Computed values

formula; symmetry; case; method; result; experiment
Nb2TaCN2; P3m1, No. 156; -; DFT-PBEsol; "ρ 10.39 g/cm³; average distance from each atom to its closest neighbor 2.213 Å; lattice parameter a 2.963 Å; cell parameter along the c axis 8.552 Å; mean Ta-site bond distance (CN = 6) 2.231 Å"; -
HfNbC; R3m, No. 160; -; DFT-r2SCAN; "ρ 10.33 g/cm³; average distance from each atom to its closest neighbor 2.211 Å; lattice parameter a 3.213 Å; cell parameter along the c axis 15.29 Å; mean Hf-site bond distance (CN = 3) 2.264 Å"; -
α-tin; Fd-3m, No. 227; uniaxial [110] strain of -0.8%; DFT-r2SCAN; "ρ 5.589 g/cm³; average distance from each atom to its closest neighbor 2.837 Å; d_min(Sn–first shell) 2.837 Å; maximum first-shell bond length around tin 2.843 Å; average transverse strain 0.196 %"; unstrained Sn (grey, diamond, Fd-3m): density = 5.75 g/cm³ (298 K)
MoWC2; R-3m; -; DFT-r2SCAN; "ρ 12.10 g/cm³; average distance from each atom to its closest neighbor 2.179 Å; lattice parameter a 3.092 Å; cell parameter along the c axis 15.11 Å; mean W-site bond distance (CN = 6) 2.173 Å"; -
GaB2P3; I-4m2; -; DFT-PBEsol; "ρ 3.624 g/cm³; average distance from each atom to its closest neighbor 2.051 Å; lattice parameter a 3.374 Å; cell parameter along the c axis 14.83 Å; mean B-site bond distance (CN = 4) 2.010 Å"; -
ZnHgSe2; P-4m2, No. 115; -; DFT-PBEsol; "ρ 6.895 g/cm³; average distance from each atom to its closest neighbor 2.507 Å; mean bond length at the Zn site for 4-fold coordination 2.461 Å; mean bond length at the Hg site for 4-fold coordination 2.646 Å"; -
GaAlN2; P-4m2, No. 115; -; DFT-PBEsol; "ρ 4.743 g/cm³; average distance from each atom to its closest neighbor 1.914 Å; lattice parameter a 3.141 Å; cell parameter along the c axis 8.851 Å; mean N-site bond distance (CN = 4) 1.921 Å"; -
Zn2SeS; P-4m2, No. 115; -; DFT-PBEsol; "ρ 4.830 g/cm³; average distance from each atom to its closest neighbor 2.360 Å; mean bond length at the Se site for 4-fold coordination 2.424 Å; mean bond length at the S site for 4-fold coordination 2.339 Å"; -
TiTaGe2; P4/mmm, No. 123; -; DFT-r2SCAN; "ρ 9.652 g/cm³; average distance from each atom to its closest neighbor 2.780 Å; lattice parameter a 2.925 Å; cell parameter along the c axis 7.520 Å; mean Ge-site bond distance (CN = 12) 2.839 Å"; -
hcp zinc; -; -; DFT-PBEsol; "ρ 7.690 g/cm³; average distance from each atom to its closest neighbor 2.613 Å; lattice parameter a 2.613 Å; cell parameter along the c axis 4.774 Å; mean Zn-site bond distance (CN = 12) 2.719 Å"; density = 7130 kg/m³ (293 K), a = 2.665, c = 4.947 Å (hcp, 298 K)
chalcopyrite lithium indium telluride; I-42d, No. 122; -; DFT-PBEsol; "ρ 4.826 g/cm³; average distance from each atom to its closest neighbor 2.746 Å; lattice parameter a 6.419 Å; cell parameter along the c axis 12.59 Å; mean bond length at the In site for 4-fold coordination 2.796 Å"; density = 4.87 g/cm³ (tetragonal), a = 6.419, c = 12.486 Å (tetragonal)
ZrSiSe (zirconium silicon selenide); P4/nmm, No. 129; -; DFT-PBEsol; "ρ 6.081 g/cm³; lattice parameter a 3.589 Å; mean Zr-site bond distance (CN = 9) 2.803 Å"; density = 5.98 g/cm³ (tetragonal, X-ray density), a = 3.63 Å (tetragonal)